Calculated properties

[WC] antifluorite Li₂S (110) surface, t_film = 8.0 Å: ionization energy = 5.33 eV
[HSE] Ga₃V in I4/mmm, Hg on the Ga site (Hg_Ga) (site 2 of 2), substitution level 1/27: substitution energy = 1.28 eV